Calculated properties

crystal; system; theory; remark; thermodynamic threshold (T = 0 K) [eV]
the gas-phase dissociative ionization e⁻ + MoSCl4 → MoSCl3 + Cl⁺ + 2 e⁻; -; B2GP-PLYP-D3(BJ)//ωB97X-D3(BJ); not checked against measurements; 15.35
gas-phase dissociative ionization e⁻ + Me-amd → CH3NC(CH3)NCH2⁺ + H + 2 e⁻; parent molecule: the neutral radical of the N,N'-dimethylacetamidinato ligand; B2GP-PLYP-D3(BJ)//ωB97X-D3(BJ); not checked against measurements; 9.95
gas-phase ion-pair formation e⁻ + SiCl(NMe2) → SiCl⁺ + NMe2⁻ + e⁻; -; B2GP-PLYP-D3(BJ)//ωB97X-D3(BJ); not checked against measurements; 10.87
the gas-phase dissociative electron attachment e⁻ + ZrCl2(NEtMe) → ZrCl(NEtMe) + Cl⁻; -; ωB97M-V//ωB97X-D3(BJ); "not checked against measurements; a ground state's spin is unsure"; 1.87
dissociative (e,2e) reaction of gas-phase SBr2 leading to neutral SBr and the Br⁺ ion; -; CCSD(T)//ωB97X-D3(BJ); not checked against measurements; 13.68
Br⁻ + NbOBr⁺ ion-pair channel of gas-phase NbOBr2 under electron impact; -; CCSD(T)//ωB97X-D3(BJ); "not checked against measurements; some of this molecule's thresholds have a large triples correction"; 8.73
the gas-phase dissociative electron attachment e⁻ + Ir(C2H4)(CO) → Ir(CO)⁻ + C2H4; -; r2SCAN-D4//ωB97X-D3(BJ); "not checked against measurements; includes a large, rough spin-orbit shift"; 0.51
the gas-phase dissociative electron attachment e⁻ + MnBr(CO)2 → Mn(CO)2⁻ + Br; -; CCSD(T)//ωB97X-D3(BJ); "not checked against measurements; a ground state's spin is unsure"; 3.09
gas-phase dissociative electron attachment e⁻ + GeEt → Ge⁻ + C2H5; -; B2GP-PLYP-D3(BJ)//ωB97X-D3(BJ); not checked against measurements; 1.26
the gas-phase dissociative electron attachment e⁻ + SiF2(OiPr) → SiF2 + OiPr⁻; -; ωB97M-V//ωB97X-D3(BJ); not checked against measurements; 0.98
gas-phase dissociative electron attachment e⁻ + Me2SO2 → CH3SO2CH2 + H⁻; parent molecule: dimethyl sulfone; B2GP-PLYP-D3(BJ)//ωB97X-D3(BJ); not checked against measurements; 3.86
gas-phase dissociative ionization e⁻ + GeMe(OH) → GeMe⁺ + OH + 2 e⁻; -; CCSD(T)//ωB97X-D3(BJ); not checked against measurements; 11.44
gas-phase dissociative electron attachment e⁻ + TiCl3(SMe) → TiCl2(SMe)⁻ + Cl; -; B2GP-PLYP-D3(BJ)//ωB97X-D3(BJ); not checked against measurements; 2.51
gas-phase dissociative ionization e⁻ + HfCl3(OiPr) → HfCl2(OiPr) + Cl⁺ + 2 e⁻; -; r2SCAN-D4//ωB97X-D3(BJ); not checked against measurements; 18.33
electron-impact dissociative attachment of MoBr2(CO)3 gas forming MoBr(CO)3 and Br⁻; -; B2GP-PLYP-D3(BJ)//ωB97X-D3(BJ); "not checked against measurements; a ground state's spin is unsure"; -0.61
gas-phase dissociative ionization e⁻ + GeMeCl3 → GeCl3 + CH3⁺ + 2 e⁻; -; PBE0-D3(BJ)//ωB97X-D3(BJ); not checked against measurements; 13.24
gas-phase dissociative ionization e⁻ + α-terpinene → C7H9⁺ (SMILES CC1=CC=[C]CC1) + iPr + 2 e⁻; parent molecule: 1-isopropyl-4-methyl-1,3-cyclohexadiene; PBE0-D3(BJ)//ωB97X-D3(BJ); a ground state's spin is unsure; 11.55
H⁻ + CBr3⁺ ion-pair channel of gas-phase CHBr3 under electron impact; -; CCSD(T)//ωB97X-D3(BJ); not checked against measurements; 11.08
gas-phase ion-pair formation e⁻ + Hdmae → dmae⁺ (rearranged) + H⁻ + e⁻; parent molecule: 2-dimethylaminoethanol, dmae: 2-dimethylaminoethoxyl radical; B2GP-PLYP-D3(BJ)//ωB97X-D3(BJ); not checked against measurements; 8.64
gas-phase dissociative electron attachment e⁻ + AuMe(PMe3) → AuMe⁻ + PMe3; -; PBE0-D3(BJ)//ωB97X-D3(BJ); not checked against measurements; 1.45
dissociative (e,2e) reaction of gas-phase SnH2Br2 leading to neutral SnH2Br and the Br⁺ ion; -; B2GP-PLYP-D3(BJ)//ωB97X-D3(BJ); not checked against measurements; 14.98
e + TeO2Br2 → O + TeOBr2+ + 2e (dissociative ionization, gas phase); -; PBE0-D3(BJ)//ωB97X-D3(BJ); not checked against measurements; 11.81
gas-phase dissociative electron attachment e⁻ + EtCp → C5H4 (SMILES [C]1C=CC=C1) + C2H5⁻; parent molecule: ethylcyclopentadienyl radical; PBE0-D3(BJ)//ωB97X-D3(BJ); not checked against measurements; 4.73
O⁻ + TaOBr⁺ ion-pair channel of gas-phase TaO2Br under electron impact; -; ωB97M-V//ωB97X-D3(BJ); not checked against measurements; 13.30
gas-phase dissociative ionization e⁻ + furan → C4H3O (SMILES [c]1ccoc1) + H⁺ + 2 e⁻; -; r2SCAN-D4//ωB97X-D3(BJ); -; 18.51
e + WI3 → I + WI2+ + 2e (dissociative ionization, gas phase); -; r2SCAN-D4//ωB97X-D3(BJ); not checked against measurements; 10.70
electron-impact dissociative attachment of CI2 gas forming CI and I⁻; -; PBE0-D3(BJ)//ωB97X-D3(BJ); not checked against measurements; -0.81
the gas-phase ion-pair formation e⁻ + SiCl2(OMe) → SiCl2⁻ + OCH3⁺ (rearranged) + e⁻; -; CCSD(T)//ωB97X-D3(BJ); not checked against measurements; 9.04
gas-phase dissociative ionization e⁻ + AlCl2(NEtMe) → AlCl2 + NEtMe⁺ (rearranged) + 2 e⁻; -; r2SCAN-D4//ωB97X-D3(BJ); not checked against measurements; 9.02
gas-phase dissociative ionization e⁻ + GaMe2(NH2) → GaMe2 + NH2⁺ + 2 e⁻; -; CCSD(T)//ωB97X-D3(BJ); not checked against measurements; 15.19
gas-phase dissociative electron attachment e⁻ + SiMe2(NMe2) → SiMe2 + NMe2⁻; -; CCSD(T)//ωB97X-D3(BJ); not checked against measurements; 2.40
gas-phase dissociative ionization e⁻ + Et2S2 → CH3CHSSCH2CH3⁺ + H + 2 e⁻; parent molecule: diethyl disulfide; r2SCAN-D4//ωB97X-D3(BJ); not checked against measurements; 10.19